First-principles data

crystal; symmetry; system; theory; remark; result
carbon; Fd-3m; Cd_C center, lowest-energy structure taken separately for each charge; r²SCAN; -; triply degenerate eigenvalue of the elastic dipole tensor (q = +1, EF = Ev, > 0 for dilatation of the crystal) 42.5 eV
thermal ALD of IrAl on Al/Ir-terminated IrAl(110) from Ir(acac)3, then Al(CH3CH(CH2)CH3)3; -; doses: 10 Pa for 2 s then 100 Pa for 10 s, with 5 s purges, acac: acetylacetonate; a mean-field microkinetic model on optB88-vdW//rev-vdW-DF2 (worse than guessing on published processes); "this model missed its lab check; the model has no sink for the precursor's carbon, so any that stays limits growth; no growth of IrAl, with solid Al2O3 favoured; that may be false, as this functional puts deposition too far uphill; not yet steady"; "net Al gain per ALD cycle at a substrate temperature of 300 °C 0.24 atoms/nm²; net Ir gain per ALD cycle at a substrate temperature of 300 °C 0.00 atoms/nm²"
GeH4 on mixed F/NH-terminated β-Si3N4(0001), 6.0 F and 6.0 NH per nm²; -; molecular adsorption, coverage 0.67 nm⁻²; ωB97M-V//r2SCAN+rVV10; not checked against measurements; electronic adsorption energy ΔE_ads, exothermic negative -0.29 eV
amorphous Ga-Zn-O with Ga:Zn = 1:1; -; "Ga atom (neighbours O at 1.82, 1.84, 1.85 and 1.89 Å; nearest metal Ga at 3.10 Å; 4.08 Å from the defect) at interstitial H (charge 0; as H on metal; nearest metals Zn at 1.7 Å, Zn at 1.9 Å, Ga at 3.1 Å, Zn at 3.4 Å and Ga at 3.6 Å)"; LAK on r2SCAN geometries; "a learned potential made the glass; the structure isn't a minimum in HSE06; the isotropic part lacks core polarization; this form is never the stable one in HSE06"; "⁶⁹Ga isotropic hyperfine coupling constant -15.3 MHz; smallest-magnitude principal value of the ⁶⁹Ga hyperfine tensor -13.8 MHz; ⁶⁹Ga HFC tensor principal value of intermediate magnitude -15.7 MHz; ⁶⁹Ga hyperfine tensor eigenvalue of greatest magnitude -16.5 MHz"
non-crystalline In–Ga–Zn oxide with [In]:[Ga]:[Zn] = 1:1:2; -; "O atom (bonded to 1 Ga and 2 Zn; 2.50 Å from the defect) at interstitial H (charge -1; as H on metal; nearest metals Zn at 1.7 Å, In at 2.0 Å, Zn at 2.5 Å, Ga at 3.1 Å and Zn at 3.1 Å)"; r²SCAN; "such values missed their lab check; a learned potential made the glass; usually not the lowest form at this charge"; "NQCC C_Q for ¹⁷O 5.10 MHz; asymmetry parameter of the nuclear quadrupole interaction 0.31"
gaseous TaCl5(SMe2); -; name: pentachloro(dimethyl sulfide)tantalum; ωB97M-V//ωB97X-D3(BJ); -; energy of the optimised anion relative to the vertically formed anion -0.36 eV
amorphous SiO2 with one OH group to six Si (modelled as Si36O75H6); -; reaction Si-OH + H2O → Si-OH + H2O of one molecule with one Si-OH bond, at one 1.61 Å bond picked for a low transition state, with the attacked Si bonded to 4 O, and the leaving O to 1 H and 1 Si at an angle of 120° to the bond; r2SCAN on r2SCAN+rVV10 geometries; "the same calculation in r2SCAN+rVV10 missed its lab check on reaction energies; the glass is a bond-switching model; an exchange, so it measures only a rearrangement of the glass"; reaction energy (relative to the gas-phase molecule and pristine glass, by-product in the gas phase, negative if exothermic) 0.00 eV
aqueous-phase Si–N bond cleavage by H2O in the silicon nitride model cluster Si(NH2)2F-NHSiH3; -; associative mechanism, in pure water, 3 extra water molecules treated explicitly; DLPNO-CCSD(T)/CBS//B3LYP-D4 plus ωB97M-V/SMD solvation; "this method missed its lab check; ωB97M-V's Si-N barriers are far below those from measured etch rates"; "Gibbs energy of activation at 25 °C taken as the largest increase from the reactants or any preceding minimum 74.7 kJ/mol; decadic logarithm of the Eyring–Polanyi rate per bond in s⁻¹ at 25 °C in neat water -0.3"
insertion NbCl5(g) + SiH2(g) → Nb(SiH2Cl)Cl4(g); -; -; ωB97X-D3(BJ); -; "Hirshfeld (stockholder) charge of niobium in the product 0.59 e; Hirshfeld (stockholder) charge of silicon in the product 0.19 e"
zinc-blende indium phosphide; F-43m; Te_P center, 1×10²⁰ cm⁻³ of defects in the +1 charge state, neglecting phonon-carrier scattering; HSE06 (partly with r2SCAN force constants) + T-matrix and Boltzmann transport; "the same calculation in r2SCAN missed its lab check on dopants that give free carriers; the defect's scattering is probably a little low"; phonon thermal conductivity at 300 K with defect-induced force-constant changes but no mass difference 40.3 W/m·K
bulk LaCl3; P63/m; etch reaction LaCl3(s) + 3 CH4(g) → La(CH3)3(g) + 3 HCl(g); HSE06-D3(BJ)//r2SCAN+rVV10; only r2SCAN+rVV10 has a lab check's verdict; overall energy of reaction per atom etched 11.90 eV
hafnium oxide; Pca2_1; (O_i–O_i) defect complex, lowest-energy structure taken separately for each charge; HSE; not checked against measurements; "(0/-2) charge transition level above the VBM at -1.5% hydrostatic volume change 2.296 eV; (0/-2) charge transition level above the VBM at +1.5% hydrostatic volume change 2.273 eV; ε(0/-2) − E_VBM at -2% biaxial (001) strain 2.186 eV; ε(0/-2) − E_VBM at +2% biaxial (001) strain 2.311 eV; (0/-2) charge transition level above the VBM at -1% strain under uniaxial stress along [100] 2.237 eV; (0/-2) charge transition level above the VBM at +1% strain under uniaxial stress along [100] 2.325 eV"